{"formula": "unsupported (0001) film of hexagonal (P-3m1) La₂O₃, 6 cation layers thick", "case": "indexed on a 3.9 × 3.9 × 6.1 Å cell, 2×2 cell, bare, doped with 1 Hf for La and 1 N for O per 53 Å² cell, dopants in the outermost cation layer", "xc": "r2SCAN+rVV10", "remark": "not checked against measurements; includes a lasting rearrangement of the host", "dopant-induced mean bond-vector change of cation layer 1 (layers counted from the face near the dopants) [Å]": 1.61, "dopant-induced mean bond-vector change of cation layer 2 (layers counted from the face near the dopants) [Å]": 0.62, "dopant-induced mean bond-vector change of cation layer 3 (layers counted from the face near the dopants) [Å]": 0.26, "dopant-induced mean bond-vector change of cation layer 4 (layers counted from the face near the dopants) [Å]": 0.05, "dopant-induced mean bond-vector change of cation layer 5 (layers counted from the face near the dopants) [Å]": 0.02, "dopant-induced mean bond-vector change of cation layer 6 (layers counted from the face near the dopants) [Å]": 0.02}